DFT results

MgIn<sub>2</sub>VO<sub>6</sub> (R3, rhombohedral), neutral indium vacancy (Vac<sub>In</sub>) (site 2 of 2), pure-element reservoirs, 40-atom supercell | PBEsol | defect formation energy: 1.3 eV